We ran r²SCAN on CoGa2O4 (space group Fd-3m) and found that its bulk modulus is 198 GPa. We ran HSE06 on breathing pyrochlore CuInCr4S8 and found that its calculated band gap is 1.8 eV. When chalcopyrite zinc silicon diarsenide (space group I-42d) is calculated with perturbation theory (r2SCAN), the electronic permittivity, as AMSET was given it is 10.9. When the (201) surface of ZrPd6Cu (space group P4/mmm) is calculated with r²SCAN, the surface energy is 1.6 J/m2.